CoGa2O5 (space group C2/m); r2SCAN+U; site magnetic moment (max.) 1.08 μ_B; saturation magnetic polarisation J_s 0.00 T; magnetic energy difference ΔE = E_other − E_FM (lowest-energy other order) -12 meV per magnetic atom